{"formula": "HCOOH* → CHOH* + O* on acac-precovered Mo(321) (1.8 acac/nm²)", "case": "1.67 nm² cell, acac: acetylacetonate", "xc": "r2SCAN+rVV10//rev-vdW-DF2", "remark": "the same calculation in rev-vdW-DF2 missed its lab check on clean surfaces' barriers; the layer has a lower arrangement that the search missed; the clean surface's cell may differ in width", "coverage-induced shift of the transition-state energy from its clean-surface value, both relative to the gas phase [eV]": 0.21}
{"formula": "CH3OH* dissociation to CH3O* + H* on CH2CHCH2/Ir(111) with 2.9 CH2CHCH2 species/nm²", "case": "1.03 nm² cell", "xc": "RPBE//rev-vdW-DF2", "remark": "it binds differently on the clean surface", "coverage-induced shift of the transition-state energy from its clean-surface value, both relative to the gas phase [eV]": 0.32}
{"formula": "the reaction NH3* → NH2* + H* on Rh(211) precovered with 1.7 hfac per nm²", "case": "1.78 nm² cell, hfac: hexafluoroacetylacetonate", "xc": "RPBE//rev-vdW-DF2", "remark": "the layer has a lower arrangement that the search missed; the search may have missed a lower arrangement of the layer; the clean surface's cell may differ in width", "coverage-induced shift of the transition-state energy from its clean-surface value, both relative to the gas phase [eV]": -0.08}
{"formula": "the reaction Ru(dmbd)(CO)3* → Ru(CH3C(CH2)C(CH2)CH2)(CO)3* + H* on Ru(10-15) precovered with 5.9 O per nm²", "case": "1.69 nm² cell, dmbd: 2,3-dimethylbutadiene", "xc": "RPBE//rev-vdW-DF2", "remark": "the barrier may be too high, as the path starts above the reactants' lowest state; the layer rearranges into a higher form than its reference, and a lower one may exist; the search may have missed a lower arrangement of the layer; the clean surface was searched harder than the layer; it binds differently on the clean surface", "coverage-induced shift of the transition-state energy from its clean-surface value, both relative to the gas phase [eV]": 2.49}